near-interface In_Al in an a-Al2O3/a-In3GaZn2O8 stack (2.0 Å into the amorphous Al2O3 from interface 2, at a site bonded to 4 O, Fermi level at the VBM of amorphous In3GaZn2O8, against tetragonal In and fcc Al) was studied in HISS (remark: one site in one model; a hybrid's energy for a metal is a doubtful reference; not checked against measurements), where its formation energy (q = 0) equals 4.88 eV.

A defect pair of a C dopant on an O site and a La dopant on a Hf site in monoclinic HfO2 (space group P2_1/c) (3-fold Hf-coordinated O site, mean distance 2.08 Å, total magnetic moment 0 μB for q = +3 and 1 μB for q = +2) was studied in DFT-r2SCAN (remark: it has rearranged away from the named sites; such values missed their lab check), where its photoluminescence linewidth at 0 K for recombination of a conduction-band electron with the defect in charge state +3 equals 0.51 eV.

Within r2SCAN+rVV10, β-Si3N4(0001) with 6.0 OH and 6.0 NH per nm², after adsorbing 1.3 HF per nm² (1.50 nm² cell) (remark: a rebuilt layer, which a real surface needn't reach; from a provisional projection; the starting surface has a lower form) is found to have an initial-state average ICOHP of the back bonds to Si left unbroken, for surface N that gains 1 added H neighbours of -8.23 eV and a bond-averaged ICOHP for intact back bonds from surface N with 1 added H to neighboring Si, after modification of -8.47 eV.

A Ga atom (bonded to 4 O; 3.65 Å from the defect) at an O vacancy holding one H (charge +1; as H on metal; the missing O was bonded to 2 Ga and 1 Zn; nearest metals Ga at 1.8 Å, Zn at 2.1 Å, Ga at 2.8 Å, Zn at 2.9 Å and Ga at 3.2 Å) in a-Ga-Zn-O (cation ratio Ga:Zn = 1:1) was studied in HSE06 on r2SCAN geometries (remark: such values missed their lab check; a learned potential made the glass), where its quadrupole interaction constant C_Q of the ⁷¹Ga nucleus equals 12.6 MHz.

The band of the bend of OH bonded to two La (mixed with the bend of OH bonded to three La; one mode per cell) at the reacting site after the step O-H* + HfCl4 → O-HfCl3* + HCl on hydroxylated hexagonal La2O3(0001) with 10.0 × 10¹⁴ OH per cm² (computational cell 1.2 nm² in area) was studied in r2SCAN+rVV10 (remark: not checked against measurements; one of several forms of this termination; the product may have lower forms; less sure, as it couples to atoms that were held), where its infrared intensity per cell for polarization perpendicular to the surface equals 1.8 km/mol.

Within harmonic transition-state theory on RPBE//rev-vdW-DF2, SiH4* dissociation into SiH3* and H* on Si-terminated Mo3Si(110) with 6.7 preadsorbed I atoms per nm² (slab area 1.35 × 10⁻¹⁴ cm² per cell) (remark: the layer rearranges into a higher form than its reference, and a lower one may exist) is found to have a log10 of the backward rate constant in site⁻¹ s⁻¹ at 300 °C and unit coverages of 9.4 and a log10 of the reactive sticking coefficient at 300 °C, neglecting site blocking by the layer of -16.9.

H2 adsorbed on Mo(321) precovered with 3.6 N(CH3)2 per nm² (1.11 nm² cell) was studied in optB88-vdW//rev-vdW-DF2 (remark: the same calculation in rev-vdW-DF2 missed its lab check on clean surfaces; an adsorbed state may be short-lived; it may split as it lands), where its adsorption energy, with more negative values meaning stronger binding equals -0.28 eV and its ΔE_ads relative to the clean surface (positive = weaker adsorption) equals 0.13 eV.

Within DFT-HSE06, a N dopant on an O site in tetragonal GeO2 (M_tot = 0 μ_B at q = +5, M_tot = 1 μ_B at q = +4, metastable state at q = +5) (remark: it has rearranged away from the named sites; the same atoms are lower as another defect; an unsure charge correction; from an extrapolated curve; such barriers missed their lab check, and real ones can be far lower) is found to have a classical electron-capture energy barrier from the crossing of the configuration-coordinate curves, initial charge +5 of 0.70 eV.

The reaction HF(g) → HF(surface, split or whole) on restructured a-SiO2 with OH groups after adsorption of 5.5 HF molecules per nm² (periodic surface cell, 1.45 nm² in area) was studied in r2SCAN+rVV10 (remark: not checked against measurements; a rebuilt layer, which a real surface needn't reach; one patch of a glass that a learned potential made), where its mean energy of reaction for raising the coverage from 4.1 per nm² to this value equals -0.84 eV.

the first intermediate in the aqueous cleavage of the Si-Ge bond of SiH2(GeH3)-GeH3 (a cluster model of SiGe) by OH⁻ (4 further explicit waters, etchant at 1 mol/L, associative path; at this point: adduct) was studied in ωB97M-V/SMD//B3LYP-D4, where its Si-Ge WBO (bond to leaving group) equals 0.62, its IAO partial charge of the central Si equals 0.65 e, its partial charge on the leaving germanium from intrinsic atomic orbital analysis equals -0.09 e and its WBI(Si–O, new bond) equals 0.45.

an isolated Al adatom at the A-type step (square microfacet) of Au(111) was studied in transition-state theory on r2SCAN+rVV10 (remark: this method missed its lab check on barriers; the adatom is metastable, as it's lower once it enters or rearranges the surface; only a scale, as the barrier is under 3 kT), where its hop frequency per pathway on the terrace at 25 °C equals 2.1e+11 s⁻¹, its hop frequency per pathway on the terrace at 100 °C equals 3.8e+11 s⁻¹, its hop frequency per pathway on the terrace at 250 °C equals 7.3e+11 s⁻¹ and its hop frequency per pathway on the terrace at 400 °C equals 1e+12 s⁻¹.

A defect pair of a Sc dopant on a Zr site and a Ti dopant on a Zr site in monoclinic ZrO2 (space group P2_1/c) (in the q = -1 charge state) was studied in DFT-r2SCAN, where its Q_O (Bader, single atom at r = 4.2 Å from the defect centre) equals -1.33 e.

Within TASK on r2SCAN geometries, P-4m2 InAlP2 with 3.4×10²⁰ Zn atoms/cm³ occupying 3.12% of the Al positions (non-SOC calculation, ordered alloy host at its undoped r2SCAN lattice constants, periodic neutral impurity array) (remark: not checked against measurements) is found to have a valence band maximum relative to the Fermi level of 0.144 eV and an E_CBM − E_F of 2.689 eV.

the gas-phase formation of SnH3Cl and SiH3Cl from SnH2Cl2 and SiH4 via ligand exchange was studied in ωB97M-V//ωB97X-D3(BJ) (remark: not checked against measurements), where its ΔH_r(T = 298 K) equals -4.3 kJ mol⁻¹, its molar Gibbs energy change on reaction at 100 °C and a pressure of 1 bar equals -7.5 kJ mol⁻¹, its molar Gibbs energy change on reaction at 200 °C and a pressure of 1 bar equals -8.5 kJ mol⁻¹, its molar Gibbs energy change on reaction at 300 °C and a pressure of 1 bar equals -9.5 kJ mol⁻¹ and its molar Gibbs energy change on reaction at 400 °C and a pressure of 1 bar equals -10.5 kJ mol⁻¹.

A defect pair of a Si dopant on a B site and a B vacancy defect in cubic BN (charge -1, spin 1/2, about Cs symmetry, nucleus: N with 2 B at 1.47 Å and 1 Si at 1.62 Å, 2.64 Å from the atom with the most spin) was studied in DFT-HSE06, where its smallest-magnitude principal value of the ¹⁴N hyperfine tensor equals 3.47 MHz, its nitrogen-14 hyperfine interaction tensor eigenvalue with the middle absolute value equals 3.48 MHz, its largest-magnitude principal value of the ¹⁴N hyperfine tensor equals 9.17 MHz and its core-polarization correction to the ¹⁴N Fermi-contact hyperfine coupling equals -1.58 MHz.

An O atom (bonded to 3 Ga; 2.84 Å from the defect) at interstitial H (charge -1; as H on metal; nearest metals Ga at 1.7 Å, Ga at 1.8 Å, Ga at 2.6 Å, Ga at 2.9 Å and Ga at 3.2 Å) in amorphous Ga2O3 was studied in HSE06 on r2SCAN geometries (remark: such values missed their lab check; a learned potential made the glass; usually not the lowest form at this charge), where its ¹⁷O C_Q equals 5.33 MHz.

The band of the rock of SiH2 bonded to two Si (one mode per cell) at the reacting site before the step H* + H* → H2(g) (with one atom from each of two neighbouring top atoms that aren't dimerised (SiH-H and SiH-H); each site atom also has an outer H) on H-covered Si(001)-2×1 (2.4 nm² cell) was studied in rev-vdW-DF2 (remark: less sure, as it couples to atoms that were held), where its harmonic wavenumber equals 368 cm⁻¹.

Si out-diffusion at the Pd(111) surface (1.7 Si per nm², outward diffusion, most stable site at 2.15–4.3 Å depth to most stable site on the surface) was studied in RPBE on rescaled rev-vdW-DF2 geometries (remark: not checked against measurements; metastable, as a structure with a displaced host atom lies lower; the saddle leads to a state with a displaced host atom; not the effective barrier, as the route passes a lower minimum that would trap the atom), where its transition-state energy relative to the initial state, excluding zero-point energy equals 0.30 eV.

gaseous Hf(NH2)(NMe2)2 (name: amidobis(dimethylamido)hafnium) was studied in binary-encounter-Bethe (BEB) theory on G0W0 levels//ωB97X-D3(BJ) (remark: not checked against measurements), where its total electron impact ionisation cross-section at 50 eV equals 25.4 Å², its total electron impact ionisation cross-section at 70 eV equals 26.4 Å², its total electron impact ionisation cross-section at 100 eV equals 25.4 Å², its total electron impact ionisation cross-section at 200 eV equals 19.9 Å², its total electron impact ionisation cross-section at 500 eV equals 11.6 Å² and its total electron impact ionisation cross-section at 1000 eV equals 7.00 Å².

A Zn atom (bonded to 4 O; to 3 O without the defect; 3.83 Å from the defect) at an O vacancy (charge +2; the missing O was bonded to 2 In and 2 Zn; nearest metals Zn at 2.1 Å, In at 2.2 Å, In at 2.4 Å, Zn at 3.1 Å and In at 3.8 Å) in amorphous mixed oxide of indium, gallium and zinc in the atomic proportions 3:1:1 was studied in DFT-r2SCAN (remark: such values missed their lab check; a learned potential made the glass), where its ⁶⁷Zn quadrupole coupling C_Q (eQV_zz/h) equals 34.6 MHz and its quadrupolar asymmetry equals 0.41.

The band of the skeletal bend at C bonded to O and Ru (mixed with the skeletal bend at Ru bonded to C and 9 Ru; 2 modes per cell) at the reacting site after the step Ni(CO)4 → Ni(CO)3* + CO* on bare Ru(0001) (1.0 nm² cell) was studied in rev-vdW-DF2 (remark: not checked against measurements; the product may have lower forms), where its infrared intensity per cell for polarization perpendicular to the surface equals 0.0 km/mol.

Within binary-encounter-Bethe (BEB) theory on Hartree-Fock orbitals with an ωB97M-V threshold, gaseous Co(CO)3(NO) (name: tricarbonyl(nitrosyl)cobalt) (remark: not checked against measurements; its ionization threshold is unsure; spin-contaminated) is found to have an electron collisional ionisation rate coefficient in a Maxwellian plasma with kT_e = 2 eV of 3.4e-16 m³/s, an electron collisional ionisation rate coefficient in a Maxwellian plasma with kT_e = 3 eV of 2.1e-15 m³/s and an electron collisional ionisation rate coefficient in a Maxwellian plasma with kT_e = 5 eV of 1.2e-14 m³/s.

Within optB88-vdW//rev-vdW-DF2, H2O adsorbed on Si-terminated TaSi2(10-12) precovered with 11.8 O per nm² (1.53 nm² cell) (remark: the same calculation in rev-vdW-DF2 missed its lab check on clean surfaces; the surface itself rearranges; the layer rearranges into a lower form than its reference) is found to have an adsorption energy, with more negative values meaning stronger binding of -0.90 eV and a ΔE_ads relative to the clean surface (positive = weaker adsorption) of -0.47 eV.

Within HSE06 (relaxed in HSE06), a-Ga-Zn-O (Ga:Zn = 2:1) containing an O_i defect (at a site where it rests at charge 0 as a peroxide ion, with O bonded to Ga at 1.95 Å, Zn at 2.03 Å, Ga at 2.03 Å, and O bonded to Ga at 1.99 Å, Zn at 2.22 Å, Fermi level at the conduction band minimum, against ½O2) (remark: a learned potential made the glass; not checked against measurements, and a related check on crystals missed; one site in one model; includes a lasting rearrangement of the glass) is found to have a defect formation energy, q = -2 of -2.13 eV.